formula & system & method & remark & Hf 4f7/2 binding energy shift relative to the substrate peak [eV] \\
\hline
(-111)-oriented monoclinic HfO2 after surface hydroxylation (2.3 × 10¹⁴ terminal and 2.3 × 10¹⁴ bridging OH groups/cm²) & surface Hf atom (bonded to 6 O; 2.1 Å below the adsorbate-free surface's top heavy atom) beside reacted Ta(NtBu)(NEt2)3 (turned into C16H40N4Ta (with H from the slab, on O)), coverage 0.57 per nm² & PBEsol ΔSCF on r2SCAN+rVV10 geometries & its lab check passed, but had no case like this; other products may be lower; less sure, as electrons probably drifted into a level that the hole pulls down; less sure for a transition metal in a compound & 0.08 \\